HfCuZn (P-6m2), (11-20) surface, 10.7 Å film; HSE; density of states within about 0.2 eV of the Fermi level: 0.617 states/eV per atom
hexagonal NbNiP$_2$ (No. 194); HSE; density of states within about 0.2 eV of the Fermi level: 0.313 states/eV per atom